First-principles data

Formula; Symmetry; System; Functional; Remark; Result
Sc4MoIr3; I4/mmm; -; r2SCAN; -; average DOS within approximately ±0.2 eV of the Fermi level 0.654 states/eV per atom
WNiGa; Cmmm; on the lattice of WNiAl; r2SCAN; -; average DOS within approximately ±0.2 eV of the Fermi level 0.526 states/eV per atom
Ti3Nb3Pt2; R32; -; HSE06; -; average DOS within approximately ±0.2 eV of the Fermi level 0.377 states/eV per atom
Co2Pt4AuCu; P4mm; +3% biaxial strain in the (110) plane; OFR2; -; "average DOS within approximately ±0.2 eV of the Fermi level 0.826 states/eV per atom; spin polarisation of the electronic states near the Fermi level -45.19 %; maximum atom-resolved spin moment 2.009 Bohr magnetons"
Ag4Mg5Tl; P4/mmm; -; vdW-DF-cx; -; average DOS within approximately ±0.2 eV of the Fermi level 0.281 states/eV per atom
CrCu2Pd; Fm-3m; -; PBEsol+SOC; not the ground state; "average DOS within approximately ±0.2 eV of the Fermi level 0.979 states/eV per atom; maximum atom-resolved spin moment 3.308 Bohr magnetons; magnitude of the largest atomic orbital magnetic moment 0.010 Bohr magnetons"
Ta2Ru5Co; P4/mmm; +3% biaxial strain in the (100) plane; vdW-DF2; -; average DOS within approximately ±0.2 eV of the Fermi level 1.181 states/eV per atom
La4MnPdN4; Cmmm; -; PBEsol; -; "average DOS within approximately ±0.2 eV of the Fermi level 0.265 states/eV per atom; spin polarisation of the electronic states near the Fermi level -32.63 %"
Cs2KVCl6; Fm-3m; -; PBEsol+SOC; doubtful: the average over energy may be far from the value at the Fermi level itself, and can even change the other way; average DOS within approximately ±0.2 eV of the Fermi level 0.780 states/eV per atom
Ti2V2Si2C; Cm; at 12 GPa; PBEsol; -; average DOS within approximately ±0.2 eV of the Fermi level 0.629 states/eV per atom
GaAlNSb; Pmc2_1; -; r2SCAN; -; "average DOS within approximately ±0.2 eV of the Fermi level 0.185 states/eV per atom; Hill-averaged shear modulus GH 43.62 GPa; Hill Young's modulus EH 112.7 GPa; νH 0.292; polycrystalline longitudinal elastic wave velocity vl 5.322 km s⁻¹; speed of sound (shear waves, polycrystal) 2.883 km s⁻¹"
Ca2IrNi3P4; P-4m2; -; HSE06; -; average DOS within approximately ±0.2 eV of the Fermi level 0.425 states/eV per atom